DFT results

initially bare rutile SnO2(110) surface at HBr coverage of 3.1 nm⁻², 1.29 nm² surface cell
functional: r²SCAN+rVV10
remark: from a provisional projection; sensitive to the slab's thickness
mean ICOHP in the starting surface of the oxygen–tin back bonds that remain intact, surface O subsequently bonded to 1 added H: -6.07 eV
ICOHP_avg,after of retained O–Sn back bonds for surface O coordinated by 1 added H: -4.18 eV